According to r2SCAN+rVV10, the band of the Hf-O stretch of OH bonded to Hf (mixed with the motion of the slab's own bonds; the highest in wavenumber of 3 such; one mode per cell) at the reacting site before the step Hf-O-H* + SiH(NMe2)3 → Hf-O-SiH(NMe2)2* + HNMe2 (earlier: HfCl4 binds at O-H and loses Cl as HCl, then H2O replaces the grafted group's Cl with OH, releasing HCl (three times)) on hydroxylated (101) face of α-cristobalite SiO2 with 4.9 OH nm⁻² present as single silanols (1.6 nm² per periodic cell) has an average bond length for the stretching mode of 1.916 Å and a Cartesian IFC between the bonded atoms in the bond direction of 25.1 eV/Å².

At the r2SCAN+rVV10//rev-vdW-DF2 level, the reaction Si2H6* → 2 SiH3* on Si-terminated PtSi(011) (axes b < a < c) precovered with 3.8 CH3 per nm² (slab cell with a surface area of 1.58 nm²) (remark: the same calculation in rev-vdW-DF2 missed its lab check on clean surfaces' barriers) shows a reaction barrier measured from the adsorbed reactant of 0.61 eV, a transition-state energy relative to the separately adsorbed products of 2.26 eV, a TS energy vs. gas-phase reactant of 0.15 eV and a ΔE_TS relative to the clean surface (gas-phase reference for both) of 0.04 eV.

According to DFT-r2SCAN, Os migration by the interstitial mechanism in MoN (Pnma) (axes b < c < a) has a QTAIM charge of Os in the ground-state configuration of 0.45 e, a magnetic moment of the osmium atom in the minimum-energy configuration of 0 μ_B, a relaxation volume in the lowest-energy state of 22.5 Å^3, a d_min(Os-N) in the lowest-energy configuration of 1.90 Å and a d_min(Os-Mo) in the lowest-energy configuration of 2.47 Å.

At the BEEF-vdW on rev-vdW-DF2 geometries level, an ordered monolayer of the thiol C4H10S (R-SH → RS* + H*, R = butyl, H* on a surface anion) on clean h-La2O3(0001) surface (3.74 molecules per square nanometre, with 2 in the computational cell) (remark: not checked against measurements; includes a rearrangement of the surface) shows a reaction energy per molecule relative to the uncoated surface and gas-phase molecules (negative = favorable) of -1.31 eV.

At the r2SCAN on HSE06 geometries level, Fe incorporated on the Si sublattice (FeSi) in zinc-blende SiGe (F-43m) (an ordered alloy, charge 0, spin 2, about C3v symmetry, nucleus: Si with 4 Ge at 2.40 to 2.42 Å, 3.88 Å from the atom with the most spin, mean of 3 alike) (remark: a mean over unlike nuclei or directions) shows a ∫(ρ↑ − ρ↓) dV over the atom's Voronoi cell of 0.008 electrons.

At the DFT-r2SCAN level, hexagonal Si (elemental silicon) (P63/mmc) (hexagonal-diamond structure, in tension along [10-10], other stresses relaxed) shows an energy relative to the unstrained structure at 1% tensile strain of 1.1 meV atom⁻¹, an energy relative to the unstrained structure at 2.5% tensile strain of 7.0 meV atom⁻¹, an energy relative to the unstrained structure at 5% tensile strain of 27.4 meV atom⁻¹, an energy relative to the unstrained structure at 7.5% tensile strain of 59.8 meV atom⁻¹, an energy relative to the unstrained structure at 10% tensile strain of 102.8 meV atom⁻¹ and an energy relative to the unstrained structure at 12.5% tensile strain of 154.1 meV atom⁻¹.

At the ωB97X-D3(BJ) level, an intermediate formed when CuI undergoes gas-phase ligand exchange with Al(CH3)2Cl to yield CuCl and Al(CH3)2I (S = 0, new bonds formed and old bonds not yet broken) shows a length of the Cu–I bond that is cleaved in the reaction of 2.43 Å, a MBO of the Cu–I bond that breaks in the reaction of 0.81, a length of the Al–Cl bond that is cleaved in the reaction of 2.33 Å, a MBO of the Al–Cl bond that breaks in the reaction of 0.58, a d(Cu–Cl) for the bond formed by the reaction of 2.20 Å and a copper-chlorine bond order from Mayer analysis for the bond that the reaction forms of 0.63.

At the r2SCAN+rVV10//rev-vdW-DF2 level, the reaction Ti(N(CH3)2)2Cl2* → Ti(N(CH3)2)2Cl* + Cl* on Al-terminated γ-TiAl(110) precovered with 7.3 Cl per nm² (slab cell with a surface area of 1.37 nm²) (remark: the same calculation in rev-vdW-DF2 missed its lab check on clean surfaces' barriers; the layer has a lower arrangement that the search missed; the saddle has no imaginary mode on a rigid slab; the surface itself rearranges; counts from the reactant's rearranged layer; the top may be too high, as its layer is in a higher form than the reactant's; the search may have missed a lower arrangement of the layer; may include a further rebuilding of the surface; the layer is metastable; the slab's lower magnetic state isn't used; it binds differently on the clean surface) shows a ΔE_TS relative to the clean surface (gas-phase reference for both) of 1.36 eV.

At the RPBE//r2SCAN+rVV10 level, the reaction O-H* + SiMe3(NHSiMe3) → O-SiMe3* + SiMe3(NH2) (first ligand exchange) on hydroxylated monoclinic HfO2(-111), with 2.3 terminal OH and 2.3 bridging OH per nm² (1.31 nm² cell) (remark: not checked against measurements; other bonds change too) shows an E(separated products) − E(separated reactants) of -0.20 eV, an energy change from separated reactants to products still adsorbed on the surface of 0.05 eV and a desorption energy E_des (gaseous product) of -0.25 eV.

At the r2SCAN on HSE06 geometries level, Zn on In's site next to Zr on In's site in bixbyite In2O3 (Ia-3) (charge +1, spin 1/2, on the In site with 6 O at a mean 2.19 Å and the In site with 6 O at a mean 2.19 Å, about C1 symmetry, nucleus: Zr with 6 O at 2.06 to 2.19 Å, part of the defect, 6.17 Å from the atom with the most spin) (remark: the isotropic part lacks core polarization; in a test radical the isotropic part was over 25% off the all-electron value) shows a Zr-91 spin-dipolar hyperfine constant A_dip (A∥ = A_iso + 2A_dip) of -0.13 MHz.

At the r2SCAN+rVV10 level, the etch step (*Ge)2(*GeH)Ge(OH) + HCl(g) → (*Ge)(*GeH)GeCl(OH) + *GeH (HCl breaking the Ge-Ge back bond) on Ge(100)-2×1 with each dimer capped by one OH and one H and all OH aligned along one side of the row (at the Ge coordinated before reaction to one O (1.80 Å) and three Ge (2.44, 2.45, 2.52 Å), the 2.45 Å bond breaking, 1.28 nm² cell) (remark: a proton is already shared or passed in the adsorbed state) shows a ZPE correction to the reactant adsorption energy of 0.17 eV.

At the DFT-r2SCAN level, an In atom (bonded to 5 O; 2.77 Å from the defect) at two interstitial H from a split H2 (charge 0; as one H on metal and a hydroxyl; the metals nearest to either H are In at 1.8 Å, Zn at 2.3 Å, Zn at 2.4 Å, In at 2.8 Å and In at 2.8 Å) in non-crystalline In-Zn oxide of metal composition In:Zn = 5:1 (remark: not checked against measurements; a learned potential made the glass; with the core hole its sign may differ) shows an initial-state chemical shift of the In 1s binding energy from its mean in the defect-free film of 0.12 eV and an initial-state In 1s core-level binding energy shift relative to the same atom in the defect-free structure of 0.42 eV.

At the G0W0@ωB97X-D3(BJ)//ωB97X-D3(BJ) level, gaseous Si(NHtBu)2 (name: bis(tert-butylamido)silicon) shows an IE of occupied level 1, numbered from the top with degenerate levels merged of 8.2 eV, an IE of occupied level 2, numbered from the top with degenerate levels merged of 8.5 eV, an IE of occupied level 3, numbered from the top with degenerate levels merged of 10.0 eV, an IE of occupied level 4, numbered from the top with degenerate levels merged of 11.6 eV, an IE of occupied level 5, numbered from the top with degenerate levels merged of 12.0 eV and an IE of occupied level 6, numbered from the top with degenerate levels merged of 12.2 eV.

According to RPBE, Ru on a Ni site at the Σ5 (210)[001] symmetric tilt grain boundary of CaF2-type NiSi2 (1 solute atom per 1.30 nm²) (remark: not checked against measurements) has an E_seg,min (from a substitutional site in bulk NiSi2, negative if bound) of -0.24 eV.

According to HSE06 at r2SCAN's lattice, a pair made of N incorporated on the O sublattice and Ta incorporated on the Sn sublattice (NO–TaSn) in cassiterite (stannic oxide) (defect charge 0, Cs point symmetry) has a length of the defect's N-Ta bond of 1.887 Å.

At the DD-r2SCAN level, As on Si's site next to Cl on C's site in 4H-SiC (P63mc) (on the hexagonal site of C and the hexagonal site of Si, net spin 0 μB at charge +2 and 1 μB at charge +1, in a metastable form at charge +2) (remark: other motions may carry the capture; the carrier moves to other atoms on the way, and a lower barrier may exist; depends on the cell's size; such barriers missed their lab check, and real ones can be far lower) shows a Marcus activation energy for electron capture by the defect in charge state +2 of 0.16 eV.

According to DFT-r2SCAN, substitutional F at the O site in a-InGaZnO with In:Ga:Zn = 5:1:3 (O site, d(O–Zn) = 1.91, 1.98 Å and d(O–In) = 2.29, 2.50 Å in the pristine structure) (remark: a learned potential made the glass; not checked against measurements; one site in one model; includes a lasting rearrangement of the glass) has a Fermi level, counted upwards from the conduction band minimum, at which the ion takes two electrons and parts into a neutral O vacancy and a distant ion (charge +1) of 1.52 eV.

At the HSE06 on r2SCAN geometries level, a Ga atom (bonded to 4 O; 3.19 Å from the defect) at an O vacancy (charge +2; the missing O was bonded to 1 In and 2 Ga; nearest metals In at 2.2 Å, Ga at 2.4 Å, Ga at 3.2 Å, In at 3.7 Å and Ga at 3.8 Å) in amorphous In-Ga-Zn oxide (In:Ga:Zn = 3:2:1) (remark: such values missed their lab check; a learned potential made the glass) shows a ⁷¹Ga quadrupolar coupling constant C_Q of 22.3 MHz.

At the r2SCAN+rVV10 level, a parallel bilayer of GaSe-type AlS sliding from AbbA BccB to AbbA CaaC stacking (stacking listed bottom to top, anions in uppercase) (remark: not checked against measurements) shows a change in the potential step ΔV = V(vacuum above) − V(vacuum below) of -22.2 mV, a magnitude of ΔP_2D/2 on switching (out-of-plane dipole per unit area) of 0.098 pC/m, an interlayer binding energy per unit area of 14.58 meV/Å^2, a sliding energy barrier of 11.37 meV per unit cell, an interlayer sliding barrier per unit area of 1.038 meV/Å^2 and a τ_max for interlayer sliding of 254 MPa.

At the r2SCAN+rVV10 level, the removal of one surface atom as GaF3(g) on GaN(10-10) whose top Ga and N atoms carry one OH and one H respectively, after adsorbing 6.1 HF per nm² (0.99 nm² slab cell) (remark: not checked against measurements; a rebuilt layer, which a real surface needn't reach; an upper bound) shows an energy cost of removal at the easiest site found, with any ligands abstracted from the surface of 6.41 eV.

According to DFT-r2SCAN, N trapped at a vacancy of Si in TaSi2 (P6222) (N next to 1 Si and 2 Ta) (remark: not checked against measurements) has an E_b of interstitial N to the vacancy (no ZPE, E_b > 0 for attraction) of 1.18 eV and an E_bind(N_i–vacancy) incl. ZPE (attraction positive) of 1.20 eV.

According to PBEsol on r2SCAN geometries, Ir diffusing by the vacancy mechanism in trigonal Ta2C (ditantalum carbide) (P-3m1) (occupying the Ta lattice site, associated with a missing Ta atom) (remark: the same calculation in r2SCAN missed its lab check) has a diffusion activation energy at constant vacancy concentration of 2.01 eV.

At the PBEsol ΔSCF on r2SCAN geometries level, Al on Y's site next to a vacancy of O in cubic Y2O3 (Ia-3) (charge +2, on the Y site with 6 O at 2.25 to 2.33 Å, atom: Y with 5 O at 2.15 to 2.30 Å, 2.4 Å from the defect) (remark: such values missed their lab check, which had only other elements) shows an Y 3d core-level shift relative to the same site in the perfect crystal of 0.78 eV and an Y 3d core-level binding energy shift relative to the average over Y sites in the perfect crystal of 0.75 eV.

At the rev-vdW-DF2 level, an ordered monolayer of the phosphonic acid C12H27O3P (R-PO(OH)2 → RPO3H* + ½ H2, R = dodecyl) on adsorbate-free Ti(0001) surface (3.37 molecules per square nanometre, with 1 in the computational cell) (remark: this kind of calculation missed its lab check; r2SCAN+rVV10's magnetism here may be an artefact; such tilts were far too large; without spin, though the layer may be magnetic) shows a tilt angle of the tails relative to the surface normal of 52 °.